the gas-phase protolysis Ti(N(CH3)2)3Cp + HCl → Ti(N(CH3)2)3Cl + CpH was studied in r2SCAN-D4 on a saddle from the learned potential OrbMol-v2 (remark: not checked against measurements; DFT didn't confirm this saddle), where its relative electronic energy ΔE of the singlet TS (separated reactants as zero) equals 71.4 kJ/mol. Within r2SCAN-D4 on a saddle from the learned potential OrbMol-v2, the gas-phase oxidative addition of SiH₂Cl₂ to NiCl₂ to form Ni(SiH₂Cl)Cl₃ (remark: not checked against measurements; DFT didn't confirm this saddle) is found to have a triplet transition-state electronic energy versus separated reactants of 168.8 kJ/mol and a transition-state electronic energy relative to the separated reactants (quintet path) of 340.2 kJ/mol. Within PW6B95-D3(BJ) on a saddle from the learned potential OrbMol-v2, the reaction of PtHF₅ with H₂ to form PtH₂F₄ and HF in the gas phase (remark: not checked against measurements; DFT didn't confirm this saddle; a species has a lower, rearranged form; strong spin-orbit coupling is left out) is found to have a transition-state electronic energy relative to the separated reactants, triplet path, step 1 of 2 of 16.0 kJ/mol. Within PBE0-D3(BJ) on a saddle from the learned potential OrbMol-v2, the gas-phase oxidative addition of HI to RuH₂(PF₃)₃ to form RuH₃I(PF₃)₃ (remark: not checked against measurements; DFT didn't confirm this saddle) is found to have an electronic energy of the transition state for step 2 of 2 on the singlet pathway relative to the separated reactants of -84.0 kJ/mol. Within ωB97M-V on a saddle from the learned potential OrbMol-v2, the gas-phase oxidative addition MoI4 + Si2H6 → Mo(SiH3)2I4 (remark: not checked against measurements; DFT didn't confirm this saddle) is found to have an electronic energy of the transition state for step 2 of 2 on the singlet pathway relative to the separated reactants of 94.1 kJ/mol. gas-phase protolytic ligand exchange between TiCl₄ and CH₃C(O)OH forming Ti(CH₃C(O)O)Cl₃ and HCl was studied in r2SCAN-D4 on a saddle from the learned potential OrbMol-v2 (remark: not checked against measurements; DFT didn't confirm this saddle), where its relative electronic energy ΔE of the singlet TS (separated reactants as zero) equals 2.5 kJ/mol. Within PBE0-D3(BJ) on a saddle from the learned potential OrbMol-v2, the formation of In(CH₂)(CH₃)₂ and HBr from In(CH₃)₃ and a free Br atom via gas-phase abstraction (remark: not checked against measurements; DFT didn't confirm this saddle) is found to have a relative electronic energy of the doublet TS (separated reactants = 0) of 6.9 kJ/mol. HfF₄ + Si₂Cl₆ → Hf(SiCl₃)F₃ + SiCl₃F (silylation, gas phase) was studied in PBE0-D3(BJ) on a saddle from the learned potential OrbMol-v2 (remark: not checked against measurements; DFT didn't confirm this saddle), where its relative electronic energy ΔE of the singlet TS (separated reactants as zero) equals 133.5 kJ/mol.